Simulation summary

crystal & case & method & remark & ¹⁷O quadrupolar coupling constant C_Q [MHz] \\
\hline
a-InGaZnO$_4$ at a low density of 5.53 g/cm³ & O atom (bonded to 1 In, 1 Ga and 1 Zn; 3.97 Å from the defect) at interstitial H (charge -1; as a hydroxyl; nearest metals Ga at 2.3 Å, Zn at 2.6 Å, In at 2.8 Å, In at 2.8 Å and Zn at 2.9 Å) & HSE06 on r2SCAN geometries & such values missed their lab check; a learned potential made the glass; it may ionize in a larger cell; metals trap two of the electrons, and in HSE06 such forms are almost never as stable as charge +1; includes a lasting rearrangement of the glass & 4.00 \\
amorphous In-Ga-Zn oxide (In:Ga:Zn = 2:1:1) & O atom (bonded to 1 In, 1 Ga and 1 Zn; 3.30 Å from the defect) at interstitial H (charge -1; as a hydroxyl; nearest metals Ga at 2.4 Å, In at 2.7 Å, In at 2.9 Å, Zn at 2.9 Å and In at 3.1 Å) & LAK on r2SCAN geometries & such values missed their lab check; a learned potential made the glass; the structure isn't a minimum in HSE06; it may ionize in a larger cell; metals trap two of the electrons, and in HSE06 such forms are almost never as stable as charge +1; includes a lasting rearrangement of the glass & 2.85 \\